Calculated properties

According to DFT-PBEsol, a TaZn8(100) slab [I4/mmm] (8.2 Å film) has a density of states within about 0.2 eV of the Fermi energy of 0.461 states/eV per atom.